According to r2SCAN, La2MgRe3 (No. 194) has a shear modulus of elasticity of 35 GPa and an elastic modulus (E) of 96 GPa.